DFT results

Formula & Symmetry & Case & expt. & Method & Remark & Result \\
\hline
hexagonal lithium nitride & P6/mmm, hexagonal & neutral vacant Li site (Va_{Li}) (2-fold site), 32 atoms per supercell & - & PBEsol & doubtful & net spin magnetic moment per cell 0.999 μB \\
TiTaC2 & R-3m & (11-20) surface, 9.3 Å film & - & PBEsol & - & DOS near E_F (about ±0.2 eV) 0.375 states/eV per atom \\
phi-AgIn2 & I4/mcm & - & a = 6.883, c = 5.615 Å (CuAl2 type) & PBE & - & a-axis lattice constant 6.949 Å; cell length c 5.817 Å; density 7.979 g cm⁻³; nearest-neighbor distance averaged over all atoms 2.972 Å; smallest interatomic separation 2.909 Å \\
hexagonal tantalum niobium carbide (TaNbC2) & P-6m2, hexagonal & Cl-on-C substitution (Cl_{C}) (next to 3 Nb and 2 Ta), site fraction 1/16 & - & MACE-MPA-0 (machine-learned potential) & - & ΔE_sub 1.8 eV \\